We ran HSE12s on the (001) surface of Ti2V2C3 (C2/m) (4.9 Å film) and found that its calculated band-gap energy is 0.00 eV.